Crystal	Space group	System	Functional	Remark	Result
(11-20) CaPtP surface	P-6m2, hexagonal	22.1 Å thick layer	HSE06	-	average DOS within approximately ±0.2 eV of the Fermi level 0.372 states/eV per atom
(010) Sr3ZnIn surface	Cmcm, orthorhombic	10.8 Å thick layer	v2-sregTM	-	average DOS within approximately ±0.2 eV of the Fermi level 0.723 states/eV per atom
Co5Ga3Sn2	P2_1/m, monoclinic	neutral Sn vacancy (8-fold site), 40-atom cell, μ_i = μ_i(pure element)	MACE-MPA-0 (machine-learned potential)	-	energy of formation 2.6 eV
Sn4PtS5Se5	Cm	-	PET-OMAD-S+D3(BJ) (machine-learned potential)	-	volume 21 Å3/atom
TaPt2Se6	P-3m1	Nb substituting for Ta, 1 in 4	PBEsol+DMFT	-	largest screened d-shell local moment in the paramagnetic phase 0.401 μB; largest instantaneous d-electron local moment 1.765 μB
(100) KHSe3 surface	P-1, triclinic	6.3 Å thick layer	HISS	-	ionisation energy 5.4 eV
Rh8Sn	I4/mmm	(001) surface, 7.7 Å film	r2SCAN	-	⟨d_NN⟩ 2.624 angstrom; geometric slab thickness excluding atomic radii 6.141 angstrom; smallest interatomic separation 2.604 angstrom
Ag8Ga2Sb	C2/m, monoclinic	-	PBEsol	doubtful: the k-mesh, or the interpolation on it, may be too coarse	average DOS within approximately ±0.4 eV of the Fermi level 0.304 states/eV per atom
Mg2Cd3S5	Imm2	neutral Cd vacancy (site 1 of 2), 30-atom cell	r2SCAN	-	total spin magnetic moment of the cell 2 μB; maximum local spin moment 0.389 μB
CaI2	R-3m, rhombohedral	neutral Ca vacancy, supercell size: 36 atoms, chemical potential limit: I-rich	r²SCAN+rVV10	-	energy of formation 1.3 eV
KMgSbBr2Cl4	C2, monoclinic	-	PBEsol	-	mean high-frequency relative permittivity 3.359; isotropically averaged refractive index n(λ → ∞) 1.833
Ti2NbRu6Al3	C2/m, monoclinic	neutral Al antisite on the Ti site, 24-atom cell, μ_i = μ_i(pure element)	r2SCAN	-	energy of formation 0.5 eV